Simulation summary

We ran DFT (LDA) on an ultrathin sheet of SnPtS4 (P2/m, monoclinic) (2 layers) and found that its E_vac − E_CBM is 5.1 eV.